First-principles data

Crystal; Symmetry; Theory; Shear modulus [GPa]; Young's modulus [GPa]
Pd6Au5As; #71; DFT-r2SCAN; 38; 105